Computed values

Calculations on one antimony atom on an unsupported 1H-MoS2 monolayer with two neighbouring sulfur vacancies on the upper side with HSE06+rVV10 on r2SCAN+rVV10 geometries (remark: the same calculation in r2SCAN+rVV10 missed its lab check) yield a binding strength at the deepest site, measured from the isolated atom (positive if bound) of 3.75 eV, a transition-state energy for penetration relative to the free atom of 2.68 eV, an energy of the most strongly bound site measured from the adatom state on the pristine sheet of -3.44 eV and a saddle-point energy for permeation through the sheet, relative to an adatom on the pristine sheet of 2.98 eV. Calculations on single Zr atom on freestanding pristine monolayer 1T-ZrS2 with rev-vdW-DF2 on r2SCAN+rVV10 geometries (remark: the same calculation in r2SCAN+rVV10 missed its lab check; may not be converged) yield a binding strength at the deepest site, measured from the isolated atom (positive if bound) of 5.96 eV and a transition-state energy for penetration relative to the free atom of -3.74 eV. With HSE06+rVV10 on r2SCAN+rVV10 geometries, we obtain for one Zn atom on free-standing monolayer 1H-MoS2 with a vacancy of one Mo and all its six S neighbours (remark: the same calculation in r2SCAN+rVV10 missed its lab check; the empty opening is metastable) a binding strength at the deepest site, measured from the isolated atom (positive if bound) of 3.92 eV and an energy of the most strongly bound site measured from the adatom state on the pristine sheet of -3.71 eV. With PBEsol on rescaled r2SCAN geometries, we obtain for the Ru_Cu-N_i pair in Cu [Fm-3m] (1.86 Å pair in a 108-site cell, 4 host atoms common to both first shells, N–Cu coordination number 5) (remark: not checked against measurements) an Eb (positive if bound) of 0.640 eV. Calculations on the F-O complex (off-center substitutional F at the Mo site, interstitial O) in Mo [Im-3m] (supercell with 108 lattice sites) with r2SCAN meta-GGA (remark: not checked against measurements; may include binding to the vacancy beside F; the interaction reaches far, so further shells and periodic images may matter) yield a binding energy of the lowest-energy configuration found (positive = attractive) of 2.653 eV. With RPBE on r2SCAN+rVV10 geometries, we obtain for Cd single atom + V_S(top) in free-standing 1H-WS2 monolayer (remark: the same calculation in r2SCAN+rVV10 missed its lab check) a binding strength at the deepest site, measured from the isolated atom (positive if bound) of -0.80 eV, a transition-state energy for penetration relative to the free atom of 7.68 eV, an energy of the most strongly bound site measured from the adatom state on the pristine sheet of 0.65 eV and a saddle-point energy for permeation through the sheet, relative to an adatom on the pristine sheet of 7.53 eV. With HSE06+rVV10 on r2SCAN+rVV10 geometries, we obtain for Cu adatom on free-standing single-layer 1H-MoS2 under 4% biaxial tensile strain, with one S vacancy in the top face and one in the bottom face as close as possible (remark: the same calculation in r2SCAN+rVV10 missed its lab check) a binding strength at the deepest site, measured from the isolated atom (positive if bound) of 3.49 eV, a transition-state energy for penetration relative to the free atom of -2.57 eV, an energy of the most strongly bound site measured from the adatom state on the pristine sheet of -1.50 eV and a saddle-point energy for permeation through the sheet, relative to an adatom on the pristine sheet of -0.58 eV. Calculations on a single Pt adatom on freestanding monolayer graphene with a divacancy edged by 4 alternating N and O dopants with RPBE on r2SCAN+rVV10 geometries (remark: the same calculation in r2SCAN+rVV10 missed its lab check) yield a binding strength at the deepest site, measured from the isolated atom (positive if bound) of 1.60 eV, a transition-state energy for penetration relative to the free atom of -1.03 eV, an energy of the most strongly bound site measured from the adatom state on the pristine sheet of -0.51 eV and a saddle-point energy for permeation through the sheet, relative to an adatom on the pristine sheet of 0.06 eV. Calculations on lone gallium atom on a free-standing one-layer 1H-MoS2 membrane with a small pore of two neighbouring missing S columns with r2SCAN+rVV10 (remark: this method missed its lab check) yield a binding strength at the deepest site, measured from the isolated atom (positive if bound) of 2.79 eV, a transition-state energy for penetration relative to the free atom of -1.62 eV, a most favorable site energy measured from bulk gallium of 0.24 eV, a transition-state energy for passing through the sheet, relative to bulk Ga of 1.41 eV, an energy of the most strongly bound site measured from the adatom state on the pristine sheet of -1.37 eV and a saddle-point energy for permeation through the sheet, relative to an adatom on the pristine sheet of -0.20 eV. With HSE06+rVV10 on r2SCAN+rVV10 geometries, we obtain for Sc adatom on free-standing 1H-MoSe2 monolayer with a Mo monovacancy (remark: the same calculation in r2SCAN+rVV10 missed its lab check) a binding strength at the deepest site, measured from the isolated atom (positive if bound) of 10.74 eV and an energy of the most strongly bound site measured from the adatom state on the pristine sheet of -9.13 eV. Calculations on one Co atom on free-standing monolayer 1T-PtSe2 with one Pt vacancy with HSE06+rVV10 on r2SCAN+rVV10 geometries (remark: the same calculation in r2SCAN+rVV10 missed its lab check; a much deeper state that heals the lattice may be missing; a lower state that displaces an atom of the sheet isn't counted) yield a binding strength at the deepest site, measured from the isolated atom (positive if bound) of 4.26 eV and an energy of the most strongly bound site measured from the adatom state on the pristine sheet of -2.60 eV. With r2SCAN meta-GGA, we obtain for the C-N pair (interstitial C and interstitial N) in CuAl2 [I4/mcm] (θ phase structure, 96-site supercell, 3.47 Å apart, sharing 1 host neighbour, C beside 5 Al, N beside 4 Al) (remark: not checked against measurements) an Eb (positive if bound) of 0.275 eV. Calculations on the Mo_Al-O_i pair in Al [Fm-3m] (108-site supercell, pair separation 4.31 Å, 1 common host neighbor, O coordinated by 4 Al) with r2SCAN meta-GGA (remark: not checked against measurements; may not be converged with the k-mesh) yield an Eb (positive if bound) of 0.051 eV. With r2SCAN+rVV10, we obtain for an isolated Ru atom on suspended defect-free single-layer 2H-MoS2, strained 6% biaxially in tension (remark: this method missed its lab check) a binding strength at the deepest site, measured from the isolated atom (positive if bound) of 4.24 eV and a most favorable site energy measured from bulk ruthenium of 2.43 eV. Calculations on one Ir atom on free-standing graphene with a single C vacancy, at 2% biaxial tension with rev-vdW-DF2 on r2SCAN+rVV10 geometries (remark: the same calculation in r2SCAN+rVV10 missed its lab check) yield a binding strength at the deepest site, measured from the isolated atom (positive if bound) of 10.05 eV and an energy of the most strongly bound site measured from the adatom state on the pristine sheet of -8.40 eV. Calculations on one Sb atom on suspended single-layer 1T-TiS2 with a closest-spaced pair of V_S, one per face with rev-vdW-DF2 on r2SCAN+rVV10 geometries (remark: the same calculation in r2SCAN+rVV10 missed its lab check; includes a lasting relaxation of the sheet; the empty opening is metastable) yield a binding strength at the deepest site, measured from the isolated atom (positive if bound) of 2.58 eV, a transition-state energy for penetration relative to the free atom of -1.45 eV, an energy of the most strongly bound site measured from the adatom state on the pristine sheet of -0.69 eV and a saddle-point energy for permeation through the sheet, relative to an adatom on the pristine sheet of 0.43 eV.